DFT results

We ran r2SCAN meta-GGA on W at the Σ27 (115)[1$\bar{1}$0] symmetric tilt grain boundary of fcc Cu (1.0 solute atoms/nm²) (remark: this method missed its lab check; may depend on the cell's size) and found that its segregation energy at the most stable site, relative to the most stable site in bulk Cu (negative = bound) is -0.42 eV.